Calculated properties

dissociation of adsorbed CH$_3$CH$_2$OH into adsorbed CH$_3$CH$_2$O and H on Mo(110) at an EtCp precoverage of 2.3 nm⁻², 1.75 nm² cell by RPBE//rev-vdW-DF2 (remark: not checked against measurements) → reaction energy at infinite separation of the adsorbed species -1.16 eV
bare Cu(110), ordered monolayer of the amine C6H7N (R-NH2 → RNH2*, R = phenyl), 3.72 molecules per nm², 1 per cell by rev-vdW-DF2 (remark: this kind of calculation missed its lab check; such tilts were far too large) → angle between the chain axis and the surface normal 43 deg
bare CoSi$_2$(111) slab whose topmost trilayer is Si–Co–Si, surface Co atom (bonded to H and 7 Si, and to C of the adsorbate; 0.4 Å below the adsorbate-free surface's top heavy atom) beside reacted InMe3 (split into CH3In (on Co and Si), CH3 (on Co and Si) and CH3 (on Si)), coverage 0.91 per nm² by r2SCAN ΔSCF on r2SCAN+rVV10 geometries (remark: its lab check passed, but had no case like this; its calibration, in a metal, may not carry over; other products may be lower) → Co 2p3/2 binding energy (referenced to the Fermi level, calibrated to one measured line) 778.39 eV
amorphous In-Ga oxide (In:Ga = 3:1), O atom (bonded to 3 In; to 4 In without the defect; 2.14 Å from the defect) at interstitial H (charge -1; as a hydroxyl; nearest metals In at 2.5 Å, In at 2.5 Å, In at 2.8 Å, In at 3.0 Å and In at 3.3 Å) by r²SCAN (remark: such values missed their lab check; a learned potential made the glass; it may ionize in a larger cell; metals trap two of the electrons, and in HSE06 such forms are almost never as stable as charge +1; includes a lasting rearrangement of the glass) → C_Q (e²qQ/h) of ¹⁷O 3.98 MHz, electric-field-gradient (EFG) asymmetry η 0.70
GeH$_4$/InP(110) adsorption system with a bare substrate, coverage 0.68 per nm², intact by HSE06-D3//r2SCAN+rVV10 (remark: the same calculation in r2SCAN+rVV10 missed its lab check) → adsorption energy, defined as E(adsorbate/surface) − E(surface) − E(free adsorbate) -0.47 eV
normal spinel Al2MgO4, Bi dopant on an Al site, in the growth that favours it most, with chemical potentials relative to the elements of -1.56 eV for Bi and -6.77 eV for Al by r2SCAN with HSE06 band edges (remark: not checked against measurements) → defect formation energy ΔH$_D$,q (q = +1, E$_F$ = E$_V$) 0.47 eV, defect formation energy ΔH$_D$,q (q = 0, E$_F$ = E$_V$) 3.17 eV, defect formation energy ΔH$_D$,q (q = -1, E$_F$ = E$_V$) 9.49 eV, defect formation energy ΔH$_D$,q (q = -2, E$_F$ = E$_V$) 15.81 eV, formation energy (E$_F$ = E$_g$/2) 3.17 eV
anatase titanium dioxide in I4$_1$/amd, Mg–H defect pair (Mg$_{\mathrm{Ti}}$–H$_{\mathrm{i}}$), charge -1, C1 but nearly Cs symmetry, local vibrational mode: the 2nd highest of 2, a bend or wag of H across its bond to O by r²SCAN → mode kinetic energy fraction on the defect H 0.85, fractional contribution to the kinetic energy of the mode from one oxygen atom located 0.97 Å from the defect hydrogen 0.05, polar angle θ of the displacement relative to c (defect H) 89 deg
m-hafnium oxide, Sc–W defect pair (Sc$_{\mathrm{Hf}}$–W$_{\mathrm{Hf}}$), in its lowest form at each charge by DD-r2SCAN (remark: the supercell may bias an open shell's anisotropy; not checked against measurements) → change in formation energy per unit tensile biaxial strain in the (001) plane for charge state -1 with the Fermi level at the valence band maximum 11 meV/%, linear coefficient of E$_f$(ε) for uniaxial stress in the [100] direction, ε > 0 in tension, charge state -1, ε$_F$ at the VBM -40 meV/%
crystalline InAlP$_2$ (P-4m2) with 6.8×10²⁰ cm⁻³ of Sn impurities at 6.25% In-site occupancy, ordered alloy, periodic array of neutral dopants, at the undoped r2SCAN lattice, no spin-orbit coupling by LAK on r2SCAN geometries (remark: not checked against measurements; its carriers are neither clearly free nor bound) → host-core-aligned shift of the valence band maximum (VBM) with doping -0.027 eV, fraction of spectral weight preserved at the valence band edge 99 %, Sn-projected weight of the valence-band edge 0.6 %, VBM spin splitting (minority − majority) 0.013 eV, host-core-aligned shift of the conduction band minimum (CBM) with doping -0.056 eV, conduction-band-edge spectral weight after doping 98 %
amorphous indium gallium zinc oxide with an atomic ratio of In:Ga:Zn = 3:1:1, O atom (bonded to 2 In and 2 Ga; 3.14 Å from the defect) at an O vacancy (charge +2; the missing O was bonded to 1 In, 1 Ga and 1 Zn; nearest metals In at 2.1 Å, Ga at 2.1 Å, Zn at 2.4 Å, In at 3.2 Å and Ga at 3.3 Å) by r²SCAN (remark: not checked against measurements; a learned potential made the glass; without the cell's charged background, about 0.2 eV higher per unit of positive charge; with the core hole its sign may differ) → initial-state O 1s binding energy relative to the average for oxygen in the defect-free film 0.73 eV, initial-state O 1s core-level shift (CLS) from the same atom's binding energy in the pristine structure -0.22 eV
reaction Pt(acac)2(g) → Pt(s) + 3 C2H4(g) + 4 CO(g) + H2(g), acac: acetylacetonate by ωB97M-V with measured sublimation enthalpies (remark: this method missed its lab check) → reaction enthalpy ΔH at T = 298 K 3.30 eV
gas-phase ligand exchange Ni(tmeda)Cl2 + SiH3N(CH3)2 → Ni(N(CH3)2)(tmeda)Cl + SiH3Cl, tmeda: tetramethylethylenediamine by r2SCAN-D4//ωB97X-D3(BJ) (remark: not checked against measurements) → Δ$_r$H(298 K) 96.2 kJ/mol
amorphous indium-zinc oxide (5:1 In:Zn), O atom (neighbours In at 2.11 Å (which has 5 O), In at 2.16 Å (6 O), In at 2.31 Å (6 O), In at 2.36 Å (6 O)), defect-free, quenched sample 3 by r²SCAN (remark: not checked against measurements; a learned potential made the glass) → initial-state O 1s binding energy relative to the average for oxygen in the defect-free film 0.00 eV
β-Si3N4 in P63/m, Tc on Si's site, charge +2, spin 1/2, about Cs symmetry, nucleus: Si with 4 N at 1.71 to 1.78 Å, 3.02 Å from the atom with the most spin, mean of 2 alike by PBEsol on HSE06 geometries (remark: the isotropic part lacks core polarization) → ²⁹Si isotropic hf coupling (A$_{xx}$ + A$_{yy}$ + A$_{zz}$)/3 -18.9 MHz, axial spin-dipolar term b of the ²⁹Si A-tensor (A∥ = a$_{iso}$ + 2b) -2.22 MHz
bare Rh(111), ordered monolayer of the carboxylic acid C7H5F9O2 (R-COOH → RCOO* + ½ H2, R = 1H,1H,2H,2H-perfluorohexyl) by rev-vdW-DF2 (remark: not checked against measurements; a small difference, which magnifies errors) → ΔE per added molecule (2.30 → 2.68 molecules/nm², ΔE < 0 favorable) -1.5 eV, ΔE per added molecule (2.68 → 3.22 molecules/nm², ΔE < 0 favorable) -1.2 eV
Ge(100)-(2×1), with one H on each dimer atom, after replacing 4.7 H per nm² by Br, reaction H(surface) + HBr(g) → Br(surface) + H2(g), 1.28 nm² cell by RPA@PBEsol//r2SCAN+rVV10 (remark: r2SCAN+rVV10 missed its lab check on metals) → average reaction energy from zero to this coverage -0.82 eV